Calculated properties

Within HSE06@PBE, Cd2HfSiN4 in Pc is found to have a calculated band gap E_g of 2.34 eV.
Within vdW-DF2, MgZnO2 in P3m1 is found to have a calculated band gap E_g of 1.95 eV. In experiments on Mg0.5Zn0.5O (alloy), the band gap is 4.5 eV (film).
Within HSE06, TaVO5 in P2/m is found to have a calculated band gap E_g of 2.23 eV.
Within HSE06, PbSnI4 in R-3m is found to have a calculated band gap E_g of 2.58 eV.